First-principles data

r²SCAN run on cupric molybdate-III finished: E above hull = 0.0 meV per atom, cohesive energy = 5.13 eV atom⁻¹, density ρ = 5.56 g/cm^3
r²SCAN+rVV10 run on tetragonal Ca₂GaBi₄ (I4/mmm) finished: number of 4s electrons per gallium atom in filled states = 1.8, occupied Ga 4s band centre relative to EF = -5.20 eV, number of 4p electrons per gallium atom in filled states = 1.9, number of 6s electrons per bismuth atom in filled states = 1.8, occupied Bi 6s band centre relative to EF = -10.85 eV, number of 6p electrons per bismuth atom in filled states = 3.6
r²SCAN run on tetragonal ScHfRuZn (P4mm) finished: D(EF) = 0.44 per eV per atom
r²SCAN run on tetragonal SrRhAuGa₂ (P4/nmm) finished: cell volume per atom = 20.2 A^3/atom